DFT results

Task: estimate the HSE result for the Mg_{Ti}–Vac_{O} complex in rutile titania (P4₂/mnm) (charge +1, spin 1/2, about C1 symmetry, nucleus: Ti with 6 O at 1.87 to 2.10 Å, 4.54 Å from the atom with the most spin, mean of 2 alike) (remark: this charge is never the stable one).
Answer: smallest-magnitude principal value of the ⁴⁷Ti hyperfine tensor 0.04 MHz, ⁴⁷Ti hyperfine matrix eigenvalue with the second-largest absolute value 0.06 MHz, principal value of A(⁴⁷Ti) with the largest magnitude -0.66 MHz and core-polarization (CP) term of the ⁴⁷Ti contact hyperfine interaction -0.02 MHz